Simulation summary

Task: estimate the r2SCAN result for Y₃PdAl₃Ge₂ [P6̄2m, #189].
Answer: absorptive part of the interband relative permittivity at 3 eV 19 and absorptive part of the interband relative permittivity at 5 eV 8.3

Q: What does r2SCAN+rVV10 give for Ca₄LaY₃Se₈ [R3̄m, #166]?
A: The absorptive part of the interband relative permittivity at 3 eV is 0.87 and the absorptive part of the interband relative permittivity at 5 eV is 5.7.

Task: estimate the r2SCAN result for Zr₆PdSn₂ [P6̄2m, #189].
Answer: absorptive part of the interband relative permittivity at 3 eV 12 and absorptive part of the interband relative permittivity at 5 eV 8.8

Task: estimate the r2SCAN result for ZrRhIrCu [Pmmm, #47].
Answer: absorptive part of the interband relative permittivity at 3 eV 26 and absorptive part of the interband relative permittivity at 5 eV 10

Task: estimate the r2SCAN+rVV10 result for Ba3Au3As2 [Cmcm].
Answer: absorptive part of the interband relative permittivity at 3 eV 8.5 and absorptive part of the interband relative permittivity at 5 eV 5.8

Task: estimate the r2SCAN result for La3TaPd12 [P4/mmm].
Answer: absorptive part of the interband relative permittivity at 3 eV 22 and absorptive part of the interband relative permittivity at 5 eV 12

Task: estimate the r2SCAN result for Ca₂Pt₇GaAs₃ [I4̄m2, #119].
Answer: absorptive part of the interband relative permittivity at 0.5 eV 40, absorptive part of the interband relative permittivity at 0.75 eV 33, absorptive part of the interband relative permittivity at 1 eV 40, absorptive part of the interband relative permittivity at 1.25 eV 33, absorptive part of the interband relative permittivity at 1.5 eV 30 and absorptive part of the interband relative permittivity at 2 eV 21

Q: What does r2SCAN+rVV10 give for AsP [P2/m, #10]?
A: The absorptive part of the interband relative permittivity at 0.5 eV is 6.4, the absorptive part of the interband relative permittivity at 0.75 eV is 4.2, the absorptive part of the interband relative permittivity at 1 eV is 3.2, the absorptive part of the interband relative permittivity at 1.25 eV is 3.3, the absorptive part of the interband relative permittivity at 1.5 eV is 5.1 and the absorptive part of the interband relative permittivity at 2 eV is 9.6.